Computed values

HfCl4 adsorbed on β-Si3N4(10-10) with 4.5 NH2 and 4.5 NH per nm², coverage 0.76 per nm², intact / rev-vdW-DF2//r²SCAN+rVV10 (remark: not checked against measurements) / adsorption energy (negative if bound) -1.86 eV
a vacancy of N at the 180° domain wall on (21-30) in wurtzite AlN, an IDB* with a kink every 2½ cells, whose step moves those kinks, charge +1, one defect per 123 Å² of wall / r²SCAN+rVV10 (remark: not checked against measurements; uncorrected for its images' field, which can attract the wall) / barrier for the wall to step through the defect (easier direction) 0.902 eV / barrier for the wall to step through the defect (harder direction) 0.905 eV / highest overall climb for the wall to pass the defect (easier direction) 1.754 eV / highest overall climb for the wall to pass the defect (harder direction) 1.754 eV
gaseous TiHCl2⁻, triplet, anion of: dichlorohydridotitanium / ωB97X-D3(BJ) / harmonic wavenumber (mode 1 of 6 in ascending order) 88 cm-1 / harmonic wavenumber (mode 2 of 6 in ascending order) 230 cm-1 / harmonic wavenumber (mode 3 of 6 in ascending order) 297 cm-1 / harmonic wavenumber (mode 4 of 6 in ascending order) 356 cm-1 / harmonic wavenumber (mode 5 of 6 in ascending order) 474 cm-1 / harmonic wavenumber (mode 6 of 6 in ascending order) 1507 cm-1
arsenic triselenide in C2/m, No. 12, substitutional In impurity at the As site, Wyckoff letter i, multiplicity 4, bonded to 6 Se, mean bond length 2.68 Å / r²SCAN+rVV10 / distance from the In atom to its nearest neighbour, Se (charge 0) 2.70 Å / displacement of the In atom from the lattice site (charge 0) 0.05 Å
surface-bound SiClN(CH3)2 on silicon-terminated tetragonal MoSi2(112) / rev-vdW-DF2 / shortest bond from adsorbate N to surface Si 1.98 Å / shortest bond from adsorbate Si to surface Si 2.30 Å / shortest bond from adsorbate Si to surface Mo 2.44 Å / C-N bond length within the adsorbate 1.49 Å / N-Si bond length within the adsorbate 1.87 Å / Si-Cl bond length within the adsorbate 2.10 Å
pair of neutral Cu and In atoms in vacuum, most stable electronic state found, E = 0 for the dissociated atoms / scalar-relativistic r²SCAN (remark: not checked against measurements) / interaction energy (2.2 Å apart) -1.908 eV
short-circuited W(110)/Hf0.5Zr0.5O2(001)/W(110) capacitor with a polar Pca2_1 film, 8 cation planes thick, ordered alloy, bcc W strained to fit the film, abrupt single-domain model, polarization counted from cubic fluorite, with 1/2 O added and 1/2 H added for each outermost cation at its top interface, polarized toward the top interface / r²SCAN+rVV10 (remark: the same calculation in HSE06 missed its lab check) / electron barrier (interface that the polarization points away from) 1.55 eV / electron barrier (interface that the polarization points toward) 1.63 eV / hole barrier (interface that the polarization points away from) 3.06 eV / hole barrier (interface that the polarization points toward) 2.98 eV
SiCl4 on hydroxylated h-La2O3(0001) (10.0 OH/nm²), coverage 0.83 per nm², reacted: split into SiCl3 (on O) and Cl (on La), 1 Si-Cl bond opened / rev-vdW-DF2//r²SCAN+rVV10 (remark: not checked against measurements; one of several forms of this termination; the surface is metastable, as it has a lower form; other products may be lower) / reactive adsorption energy from the gas (negative if exothermic) -2.80 eV
the reaction AlH2(CH3)* → AlH2* + CH3* on Al-terminated Al3Ta(110) / RPBE//rev-vdW-DF2 (remark: this method puts whole depositions too far uphill) / reaction energy (each species adsorbed separately) 0.79 eV
amorphous phase of In-Ga-Zn-O with 1:1:2 cation stoichiometry, In atom (bonded to 5 O; to 6 O without the defect; 3.89 Å from the defect) at an O vacancy (charge +2; the missing O was bonded to 2 In and 1 Ga; nearest metals In at 2.2 Å, Ga at 2.5 Å, In at 2.5 Å, Zn at 3.4 Å and In at 3.9 Å) / HSE06 on r²SCAN geometries (remark: such values missed their lab check, which had only other elements; a learned potential made the glass; includes a lasting rearrangement of the glass) / quadrupole coupling C_Q of ¹¹⁵In 113 MHz
polar orthorhombic ZrO2 (No. 29) with 3.12% of the anions replaced by N and 1.56% of the O sites vacant to balance charge, (111) film, biaxial misfit strain -2%, Zr32O61N2 computational cell / r²SCAN (remark: not checked against measurements) / lattice constant a 5.235 Å / lattice constant b 5.052 Å / lattice constant c 5.084 Å
CH3CH(CH3)O/γ-TiAl(110) (Al-terminated), supercell area of 1.37 nm² / RPBE//rev-vdW-DF2 (remark: not checked against measurements; the surface itself rearranges; at best metastable in rev-vdW-DF2; may be far too high, as forms that rebuild the surface were set aside) / mean formation energy per adsorbate (8.8 per nm², against CH4(g), H2O(g) and H2(g)) 5.06 eV
Ga2Cl6 on clean Cu(111), molecular adsorbate, areal density 1.14 nm⁻² / r²SCAN+rVV10 (remark: this method missed its lab check; partly dissociated, with a bond stretched by over 18%; at best metastable, as a reacted form is lower in r2SCAN+rVV10) / adsorption energy (negative if bound) -2.62 eV
Rh deposition on an Rh(111) substrate by thermal ALD with sequential exposures to Rh(C5H7O2)(CO)2 and (CH3)3CNH2, doses: 10 Pa for 2 s then 100 Pa for 10 s, with 5 s purges, acac: acetylacetonate / a mean-field microkinetic model on optB88-vdW//rev-vdW-DF2 (worse than guessing on published processes) (remark: this model missed its lab check; the model has no sink for the precursor's carbon, so any that stays limits growth; unlimited, CVD-like growth from an endless supply of gas, with solid C favoured) / net Rh growth per cycle (300 °C) 0.54 atoms/nm² / net Rh growth per cycle (400 °C) 30 atoms/nm²
pair of neutral P and Ga atoms in vacuum, positive sign corresponds to δ+ on Ga, lowest electronic state obtained / scalar-relativistic r²SCAN / dipole moment (1.8 Å apart) 1.20 D / dipole moment (2 Å apart) 1.62 D
methylated amorphous SiO2 with 2.8 Si-CH3/nm² and 1.4 OH/nm² (model of SiOCH), reaction Co(CO)3(NO) → Co(CO)2(NO)* + CO, surface cell area 1.45 nm² / r²SCAN+rVV10 (remark: this method missed its lab check on barriers; one patch of a glass that a learned potential made; the slab may have a lower form) / activation barrier (from the adsorbed state) 1.53 eV / transition-state energy (relative to the separated reactants) 1.02 eV